Simulation summary

With r²SCAN molecular dynamics, we obtain for one impact of a neutral 35 eV Ar atom on amorphous Si3N4 with NH2 and NH (rearranged configuration) (incident along the normal, aimed at a point 0.1 Å from the highest Si atom, on a line that passes 0.60 Å from H 0.7 Å above the top and 0.66 Å from N at the top, slab at 0 K) (remark: not checked against measurements; one trajectory, not a mean; a learned potential made the glass) an Ar reflection angle (from the surface normal) of 20 degrees and an angular deflection of the scattered argon from its initial direction of 160 degrees.